First-principles data

crystal  system  functional  remark  energy of reaction of ½N₂ with the oxygen vacancy of charge 0 to give a filled site of charge -1 (Fermi level at the bottom of the conduction band, negative if energetically favourable) [eV]  energy of reaction of ½N₂ with the oxygen vacancy of charge +2 to give a filled site of charge -1 (Fermi level at the bottom of the conduction band, negative if energetically favourable) [eV]
substitutional N at the O site in amorphous InGaZnO₄ quenched at 270 K/ps  fourfold-coordinated O site, originally 1.90 Å from Ga, 1.98 and 2.05 Å from two Zn, 2.19 Å from In  DFT-r2SCAN  a learned potential made the glass; not checked against measurements, and a related check on crystals missed; one site in one model  -0.16  1.30